Simulation summary

At the transition-state theory on optB88-vdW//r2SCAN+rVV10 (no better than guessing on published processes) level, the initial uptake of HfCl4 with no inhibitor on W(110), with half a layer of O in threefold hollows (2×1) versus amorphous SiO2 with 4.1 OH per nm² (p_precursor = 10 Pa) (remark: r2SCAN+rVV10 missed its lab check on sticking probabilities; first steps on ideal surfaces, not a film's selectivity; one patch of a glass that a learned potential made; the slab has a lower form; this approach missed its lab check on selectivity; uptake on O-covered W may be too high) shows a log10 of the uptake rate on O-covered W over that on SiO2 (150 °C) of 0.0 and a log10 of the uptake rate on O-covered W over that on SiO2 (250 °C) of -0.4.